First-principles data

Within r²SCAN, a sheet of Pd5AlI2 is found to have a density of states within about 0.2 eV of the Fermi level of 0.300 states/eV per atom.
CoNi2Si6 [I4/mmm] was studied in SCAN, where its density of states within about 0.2 eV of the Fermi level equals 0.147 states/eV per atom.
CeLaSb2Te2 [P4mm] was studied in PBE+D3 (remark: doubtful), where its density of states within about 0.2 eV of the Fermi level equals 1.044 states/eV per atom and its spin polarisation near the Fermi level equals 73.27 %.
Ag5HfSn2 [Pmm2] was studied in revTPSS, where its density of states within about 0.2 eV of the Fermi level equals 0.416 states/eV per atom.
PdPtSi2 [Pmc2_1] (uniaxially strained by +1.5% along [010]) was studied in GGA-PBE, where its density of states within about 0.2 eV of the Fermi level equals 0.258 states/eV per atom, its energy relative to the unstrained cell equals 1.666 meV/atom and its uniaxial stress, positive in tension equals 2.418 GPa.
O6RuSr2Zr [I4/m] (uniaxially strained by +3.6% along [100]) was studied in GGA-PBEsol, where its density of states within about 0.2 eV of the Fermi level equals 0.262 states/eV per atom, its spin polarisation near the Fermi level equals -93.25 %, its largest spin moment on one atom equals 1.058 μB, its energy relative to the unstrained cell equals 9.406 meV/atom and its uniaxial stress, positive in tension equals 6.682 GPa.
In3LuMgTl3 [P-4m2] (under biaxial strain of +1% in the (001) plane, other dimensions fixed) was studied in r²SCAN, where its density of states within about 0.2 eV of the Fermi level equals 0.498 states/eV per atom.
ordered Zr0.5Ti0.5VN2 [P2/m] (+1.2% isotropic strain within the (001) plane) was studied in r²SCAN (remark: doubtful), where its density of states within about 0.2 eV of the Fermi level equals 0.538 states/eV per atom, its energy relative to the unstrained cell equals 4.358 meV/atom and its mean in-plane stress, positive in tension equals 6.183 GPa.
CoNbNiY [Amm2] (under 6 GPa pressure) was studied in DFT-LDA, where its density of states within about 0.2 eV of the Fermi level equals 0.773 states/eV per atom and its mean Fermi velocity equals 3.016 10⁵ m/s.
MoSiC2 [R3m] (-2.4% biaxial strain in the (10-10) plane) was studied in GGA-PBE, where its density of states within about 0.2 eV of the Fermi level equals 0.422 states/eV per atom, its mean Fermi velocity equals 2.723 10⁵ m/s, its energy relative to the unstrained cell equals 17.28 meV/atom and its mean in-plane stress, positive in tension equals -9.625 GPa.
CoIr2 [P-3m1] (+1% isotropic strain within the (0001) plane) was studied in DFT-LDA, where its density of states within about 0.2 eV of the Fermi level equals 1.152 states/eV per atom, its mean Fermi velocity equals 4.475 10⁵ m/s, its spin polarisation near the Fermi level equals -13.53 % and its largest spin moment on one atom equals 1.309 μB.
Cu3Ni3Sn2 [R3m] (under 10 GPa pressure) was studied in r²SCAN, where its density of states within about 0.2 eV of the Fermi level equals 0.407 states/eV per atom.